Σ13 (320)[001] symmetric tilt grain boundary in bcc Nb
functional: DFT-r2SCAN
closest Nb-Nb approach: 2.55 Å

beta-niobium subnitride (space group P3̄1m, no. 162)
functional: rev-vdW-DF2
nearest-neighbour Nb-Nb distance: 3.037 Å
nearest-neighbour N-N distance: 3.059 Å
d_min(N-Nb): 2.156 Å

niobium(II) oxide (space group Pm3̄m, no. 221)
functional: rev-vdW-DF2
remark: has imaginary modes
nearest-neighbour Nb-Nb distance: 2.982 Å
d_min(Nb-O): 2.109 Å
nearest-neighbour O-O distance: 2.982 Å

Nb₄O₅ (space group P4₂/nmc, no. 137)
functional: rev-vdW-DF2
remark: open d shells are described poorly without a U
nearest-neighbour Nb-Nb distance: 2.723 Å
d_min(Nb-O): 2.085 Å
nearest-neighbour O-O distance: 2.507 Å